Calculated properties

Calculations on B substituting for C in ZnC (P-3m1) (1 in 18) with r2SCAN+D3(BJ) yield a length of lattice vector a of 2.492 Å, a c-axis length of 9.263 Å, a mean dopant–neighbour distance over the 3 closest atoms of 1.492 Å and an atomic volume change ΔΩ/Ω_0 of -2.702 %.

With DFT (r2SCAN), we obtain for a neutral vacant Zn site (Va_{Zn}) (12-fold site) in hexagonal LaPt₄Zn₆ (P6̄m2, no. 187) (supercell of 33 atoms) a N(E) within ~0.4 eV of E_F of 0.347 states/eV per atom.